Simulation summary

Within DFT (PBEsol), GeSi5 (space group I-4m2) (-1.6% [001] uniaxial strain) is found to have an atomic volume of 20.3 Å³/atom.